Simulation summary

Crystal & Case & Theory & Remark & Lower bound on log10 of the ratio of uptake rates, Co(0001) to SiO$_2$, at 150 °C & Lower bound on log10 of the ratio of uptake rates, Co(0001) to SiO$_2$, at 250 °C & Lower bound on log10 of the ratio of uptake rates, Co(0001) to SiO$_2$, at 350 °C & Upper limit of log10(R_Co(0001)/R_SiO$_2$) for uptake at 150 °C & Upper limit of log10(R_Co(0001)/R_SiO$_2$) for uptake at 250 °C & Upper limit of log10(R_Co(0001)/R_SiO$_2$) for uptake at 350 °C \\
\hline
bare Co(0001) surface relative to amorphous SiO$_2$ with 4.1 OH nm⁻² & initial uptake of HfCl4 after the inhibitor butanal (100 Pa; a full layer wherever it stays), 10 Pa precursor partial pressure & transition-state theory on r2SCAN+rVV10 (no better than guessing on published processes) & this method missed its lab check on sticking probabilities; first steps on ideal surfaces, not a film's selectivity; one patch of a glass that a learned potential made; the limits are for a further step that takes 1 s or no time; the slab has a lower form; this approach missed its lab check on selectivity; uptake on Co(0001) is rough & -41.4 & -36.8 & -33.7 & -33.6 & -28.0 & -24.2 \\